r2SCAN ΔSCF on r2SCAN+rVV10 geometries predicts that a surface Zn atom (bonded to 4 O, and to Cl of the adsorbate; 1.2 Å below the adsorbate-free surface's top heavy atom; one of 2 alike) beside reacted Cl2 (split into Cl (on Zn) and Cl (on O and Zn)) on (0001) face of wurtzite-structure ZnO after hydroxylation, carrying 5.6 OH bridges per nm² (adsorbate coverage of 0.92 per nm²) (remark: its lab check passed, but had no case like this; the slab has an unscreened polarization field; the slab's own field lowers the top's lines by roughly 0.2 eV against the substrate's; other products may be lower) has a Zn 2p3/2 core-level shift with respect to the substrate line of 0.21 eV and an initial-state component of the Zn 2p3/2 binding energy shift with respect to the substrate line of -0.05 eV.
r²SCAN gives an O atom (bonded to 3 In and 1 Ga; 2.86 Å from the defect) at an O vacancy holding two H (charge +2; as one H on metal and a hydroxyl; the missing O was bonded to 2 In and 2 Ga; nearest metals Ga at 1.9 Å, In at 2.2 Å, In at 2.3 Å, Ga at 3.3 Å and Ga at 3.5 Å) in amorphous InGaO_x (In/Ga = 2/1) (remark: not checked against measurements; a learned potential made the glass; without the cell's charged background, about 0.2 eV higher per unit of positive charge; with the core hole its sign may differ) an initial-state chemical shift of the O 1s binding energy from its mean in the defect-free film of -0.03 eV and an initial-state ΔBE(O 1s) vs. the same atom without the defect of 0.03 eV.